Simulation summary

- Tl₂Co(H₂P₂O₇)₂·2H₂O (No. 2): r2SCAN+U and HSE06 static dielectric constant κ 8
- ScGaMoO₆ (No. 102): r2SCAN static dielectric constant κ 42
- Sr₂FeAl₃O₈ (No. 4): r2SCAN+U and HSE06 static dielectric constant κ 9
- UO₂(O₂)·4H₂O (No. 15): r2SCAN and r2SCAN+rVV10 static dielectric constant κ 6
- CuFeP₂O₇ (No. 1): PBEsol+U static dielectric constant κ 14
- Ag₂SnTeS₂ (No. 36): r2SCAN and r2SCAN+rVV10 static dielectric constant κ 12
- Y₄O₄Se₃ (No. 38): r2SCAN static dielectric constant κ 23
- columbite-type nickel(II) metavanadate: r2SCAN+U and HSE06 static dielectric constant κ 24
- Ag₂ZnGeTe₄ (No. 82): r2SCAN and r2SCAN+rVV10 static dielectric constant κ 14
- K2ZnCr4O14·2H2O (P-1): r2SCAN static dielectric constant κ 7
- VRhSn (F-43m): r2SCAN static dielectric constant κ 44
- MgAl2S4 (R-3m): r2SCAN and r2SCAN+rVV10 static dielectric constant κ 8